Calculated properties

crystal & system & functional & mean Born effective charge of O (perpendicular to c) [e] & mean Born effective charge of O (along c) [e] \\
\hline
wurtzite ZnO with Na on 16.7% of the cation sites and B on 16.7% of the cation sites & stress-free, one quasi-random Zn32Na8B8O48 cell & r2SCAN+rVV10 & -1.89 & -1.99 \\